First-principles data

The etch step (*O)2SiF2 + H2(g) → (*O)SiHF2 + *OH (H2 breaking the Si-O back bond; once the site has reacted with 1 HF) on SiO₂ (amorphous, OH surface density 4.1/nm²) (Si site with initial bond lengths Si-F 1.57, 1.58 Å and Si-O 1.60, 1.61 Å, breaking the 1.61 Å bond, 1.45 nm² cell) was studied in r2SCAN+rVV10 (remark: this method missed its lab check on barriers; one patch of a glass that a learned potential made; one site of one small amorphous model; the surface is metastable, as it has a lower form), where its activation energy from the adsorbed state equals 2.33 eV, its energy of the transition state with respect to the infinitely separated reactants equals 2.30 eV and its Ea (reverse) equals 1.50 eV. Within PBEsol on r2SCAN geometries, Pt in solid solution in CuAl₂ in I4/mcm, No. 140 (chemical potentials bounded by the elemental phases or spontaneous vacancy formation, competing compounds not considered) (remark: the same calculation in r2SCAN missed its lab check; this route is in doubt) is found to have an equilibrium activation energy Q for diffusion via Al vacancies in the Cu-rich limit, measured from its lowest-energy site of 2.51 eV and an equilibrium activation energy for diffusion by the Al vacancy mechanism, relative to its most stable site (Al-rich limit) of 3.55 eV. the gas-phase ion-pair formation e⁻ + HfCpH3 → HfCpH2⁺ + H⁻ + e⁻ was studied in PBE0-D3(BJ)//ωB97X-D3(BJ) (remark: not checked against measurements), where its thermodynamic energy threshold E_thr at 0 K equals 8.94 eV. Within r2SCAN+rVV10//rev-vdW-DF2, the elementary step SiF(CH₃)₃* + * → Si(CH₃)₃* + F* on Ru(0001) (remark: not checked against measurements) is found to have a ΔEr (each adsorbed species calculated separately) of 0.09 eV. Within DFT (r2SCAN), amorphous InGaZnO₄ with one O atom replaced by N (O site, d(O–In) = 2.06, 2.21, 2.24 Å and d(O–Zn) = 2.16 Å in the defect-free structure) (remark: a learned potential made the glass; not checked against measurements, and a related check on crystals missed; one site in one model; includes a lasting rearrangement of the glass) is found to have a transition level ε(+/−) measured from the VBM of 0.33 eV. Y replacing Si (YSi) in beta-Si₃N₄ in P6₃/m, No. 176 (ground-state configuration in each charge state) was studied in DD-r2SCAN (remark: the supercell may bias an open shell's anisotropy; not checked against measurements), where its min eig(Pij), elastic dipole tensor, q = +1, EF − E_VBM = 0 (positive for expansion) equals 2.5 eV, its middle principal elastic dipole moment at charge +1, Fermi level at VBM (sign convention: positive expands the crystal) equals 3.7 eV and its largest elastic dipole eigenvalue at charge +1, Fermi energy at the valence-band maximum (positive if the lattice expands) equals 33.5 eV. wurtzite-structure AlN with an overall cation-site Y fraction of 8.33% and the dopants placed only in every other basal plane (σ = 0, Al₄₄Y₄N₄₈ supercell) was studied in hybrid DFT (HSE06) (remark: the same calculation in r2SCAN+rVV10 missed its lab check), where its ε∞ perpendicular to c equals 4.37 and its extraordinary component of the high-frequency dielectric tensor, E ∥ c equals 4.48. Zn replacing Ga (ZnGa) in cubic GaP (net charge -1 e) was studied in hybrid DFT (HSE06), where its Zn self-force constant (same in all directions) equals 7.8 eV/Å².